formula; symmetry; method; highest zone-centre vibration of the computed cell [cm⁻¹]
LaSc3Ge4Si4; C222; PET-OMAD-S (machine-learned potential); 460.8